{"formula": "Sc3FeIn", "sg": "Pm-3m, cubic", "case": "fixed La3FeIn cell", "xc": "PBEsol+SOC", "density of electronic states g(E) within roughly 0.2 eV on either side of the Fermi level [states/eV per atom]": 1.131, "maximum local spin moment [μB]": 0.002}
{"formula": "BaCoRh4P2", "sg": "Immm, orthorhombic", "xc": "r²SCAN", "density of electronic states g(E) within roughly 0.2 eV on either side of the Fermi level [states/eV per atom]": 0.465}
{"formula": "Nb4CrFeB4", "sg": "P4/m, tetragonal", "xc": "SCAN+rVV10", "density of electronic states g(E) within roughly 0.2 eV on either side of the Fermi level [states/eV per atom]": 0.304, "spin polarisation in the vicinity of the Fermi level [%]": 13.69, "maximum local spin moment [μB]": 2.035}
{"formula": "TiCo2Zn3", "sg": "Cmmm, orthorhombic", "xc": "BEEF-vdW", "density of electronic states g(E) within roughly 0.2 eV on either side of the Fermi level [states/eV per atom]": 0.773, "spin polarisation in the vicinity of the Fermi level [%]": -31.15, "maximum local spin moment [μB]": 0.882}